Computed values

According to r2SCAN, L21 YbPd₂Sn has a net magnetic moment μ of 0.10 μ_B/atom.